Calculated properties

Task: estimate the PBEsol result for the (010) facet of monoclinic Ca2Mg3Au2Ga (Cm, no. 8) (film thickness 4.4 Å).
Answer: calculated band-gap energy 0.00 eV